Calculated properties

hexagonal BaSb [P6̄m2] was studied in r2SCAN meta-GGA, where its cell volume per atom equals 43.7 Å^3/atom.

tetragonal ZnZr₂Sc [I4̄m2] was studied in PET-OMAD-S (machine-learned potential) (remark: doubtful: the cell is unstable against strain in DFT), where its elastic modulus C44 equals 40.88 GPa, its VRH Poisson's ratio equals 0.290, its longitudinal sound velocity v_l (polycrystalline) equals 4.574 km/s, its transverse elastic wave velocity in the polycrystal equals 2.488 km/s and its θ_D^el equals 305.5 K.

In2SSeTe [Cm] was studied in mTASK, where its electron band mass equals 0.26 m₀.

orthorhombic RhV [Pmma] was studied in DFT (PBEsol), where its theoretical density equals 9.672 g cm⁻³, its average nearest-neighbor distance equals 2.584 Å, its lattice parameter a equals 4.253 Å, its b-axis lattice constant equals 2.697 Å, its length of lattice vector c equals 4.607 Å and its avg. NN distance at the V site (12 neighbors) equals 2.654 Å.

Within r2SCAN meta-GGA, tetragonal AlZnRh₂ [P4/mmm] is found to have an E_form of -0.86 eV atom⁻¹.

tetragonal AlAu₂Cd [P4/mmm] was studied in PET-OMat-S (machine-learned potential), where its min. optical phonon freq. at Γ (imag. as negative) equals 42.66 cm-1.

tetragonal NbV₄C₄ [I4/m] was studied in HSE06 hybrid DFT, where its calculated E_gap equals 0.00 eV.

Within r2SCAN meta-GGA, monoclinic Mo₃TaZr₂ [P2/m] is found to have a cell volume per atom of 17.9 Å^3/atom.

Ca2AuBi [Fm-3m] (-1.5% biaxial strain in the (001) plane) was studied in HSE06 hybrid DFT (remark: without LO-TO splitting), where its highest-frequency Γ mode without LO–TO splitting equals 181 cm-1.

Within r2SCAN meta-GGA, monoclinic Hg₂Pb₄Se₄TeS [Cm] is found to have an E_form of -0.39 eV atom⁻¹.

Within HSE06 hybrid DFT, AlSn3C3N [Pm] is found to have a cell volume per atom of 14.6 Å^3/atom.

trigonal ordered Hf₀.₅Ti₁.₅Ga [P3̄m1] was studied in DFT (PBEsol), where its E_form equals -0.43 eV atom⁻¹.

Within MACE-MPA-0 (machine-learned potential), tetragonal V₂TaN₃ [P4/mmm] (on the lattice of TaNb2N3) is found to have a min. optical phonon freq. at Γ (imag. as negative) of -247.9 cm-1.

Fe3PbGe2 [P-6m2] was studied in DFT (PBEsol), where its magnetic moment per atom equals 0.76 Bohr magnetons per atom.

Within HSE06 hybrid DFT, monoclinic W₄Zn₃CdO₁₆ [P2] (+2% biaxial strain in the (100) plane, other dimensions held) is found to have a calculated lowest direct band-gap energy E_dir of 4.506 eV.

Within r2SCAN+D3(BJ)-ATM, tetragonal Al₃CuP₂Se₂ [P4̄m2] is found to have an electron band mass of 0.41 m₀.